Simulation summary

[r2SCAN shifted to the HSE06 gap] LaCoH6 in R-3m: E_onset (direct absorption, α = 1/μm) = 3.48 eV, computed onset–gap separation (E_onset − E_gap) = 0.30 eV, E_onset (direct absorption, α = 10/μm) = 3.81 eV, direct-transition absorption coefficient α(589 nm) = 0.00 per μm, theoretical maximum power conversion efficiency of a 0.5 μm thick solar cell from direct absorption = 1.2 %